Computed values

When a surface Ru atom (bonded to H, 6 Al and 4 Ru, and to Si of the adsorbate; 0.1 Å above the adsorbate-free surface's top heavy atom; one of 2 alike) beside reacted SiH3(NMe2) (split into C2H7NSi (on Al and Ru) and 2 × H (on Ru)) on clean RuAl(110) (coverage = 1.00/nm2) is calculated with RPBE ΔSCF on r2SCAN+rVV10 geometries (remark: its lab check passed, but had no case like this; other products may be lower), the ΔE$_B$(Ru 3d5/2) relative to the substrate line is 0.26 eV.